First-principles data

At the r2SCAN-D4//rev-vdW-DF2 level, solid Mo(C7H7O2)(allyl)(CO)2 (C7H7O2 has SMILES COC([O-])=C1C=CC=C1) (molecular crystal, space group C2/c, 4 formula units per primitive cell) (remark: the same calculation in rev-vdW-DF2 missed its lab check on differences between like compounds) shows a static energy of sublimation ΔE_sub, phonons and molecular vibrations excluded of 110.5 kJ/mol, a ΔH_subl at 298 K (est., static energy less 2RT) of 105.6 kJ/mol and a DFT-D4 dispersion term in the electronic sublimation energy of 59.3 kJ/mol.

At the r2SCAN on r2SCAN+rVV10 geometries level, a surface Si atom (bonded to 3 Co and Si, and to Si of the adsorbate; level with the adsorbate-free surface's top heavy atom) beside intact adsorbed SiCl2 on Si-terminated bare CoSi₂(111) surface (outermost trilayer Si-Co-Si) (coverage = 0.91/nm2) shows an initial-state Bader charge of Si (no core hole) of 0.44 e and a QTAIM charge of Si in the presence of the core hole, including the hole's charge of -0.57 e.